| crystal | method | remark | result |
|---|---|---|---|
| junction between Sr$_{0.5}$Pb$_{0.5}$TiO$_{3}$ and LaAl$_{0.75}$Lu$_{0.25}$O$_{3}$ (substrate: SrTiO$_{3}$(001)) | a dielectric-dependent hybrid + spin-orbit coupling | this method failed a lab check: barrier for electrons | conduction-band offset (LaAl$_{0.75}$Lu$_{0.25}$O$_{3}$ minus Sr$_{0.5}$Pb$_{0.5}$TiO$_{3}$) 2.707 eV |
| Zr$_{2}$Si–4H-SiC(000$\bar{1}$) interface | DFT (r2SCAN) | - | specific interfacial energy 1.66 J/m2 |
| NdSe(100)/TmNiSb(110) interface | r²SCAN+rVV10 | - | d$_{min}$ (film–substrate) 2.70 angstrom; interface dipole Δ -1.42 eV |
| a-Ta$_{0.7}$Ho$_{0.3}$O$_{2.2}$ on top of Ge | dielectric-dependent PBE0 | a learned potential made the glass; this method failed its lab check; 4f levels left out | computed dielectric film band gap (E$_{g}$) 5.767 eV |